HSE12 gives a sheet of WMo2Se4Te2 a calculated widest gap near the Fermi level of 2.121 eV and a calculated gap between filled and empty levels of 2.121 eV.
MACE-MPA-0 (machine-learned potential) predicts that the (100) surface of BaSr2CaSb2O (I4mm) (4.9 Å film) has a surface energy of 0.46 J/m2.
MACE-MPA-0 (machine-learned potential) gives a neutral aluminum vacancy (V_Al) (site 3 of 4) in IrCu2Al9 (P4/mmm) (48-atom cell, from the pure elements) a defect formation energy of 0.30 eV.
DFT-HSE06 predicts that a neutral Pt vacancy in PtPd3Al3Ge (R3) (32-atom cell, from the pure elements) (remark: doubtful: it includes the strain energy of another functional's geometry) has a defect formation energy of 2.57 eV.
DFT-HSE06 predicts that substitutional calcium on the vanadium site (Ca_V) in A15 V3Pd (8.33% Ca) has a density of states within about 0.4 eV of the Fermi level of 0.794 states/eV per atom.
PBEsol+DMFT gives a neutral oxygen vacancy (Vac_O) (site 2 of 2) in Mg2VO3 (Immm) (48-atom cell) a largest lasting moment of a d shell in the paramagnet of 2.939 μB and a largest instantaneous moment of a d shell of 3.045 μB.
rev-vdW-DF2 gives a 2D sheet of rhombohedral chromium trichloride (1 layer) a largest spin moment on one atom of 2.843 μB.
SOGGA gives Ti3MoN4 (C2/m) a density of states within about 0.4 eV of the Fermi level of 0.469 states/eV per atom.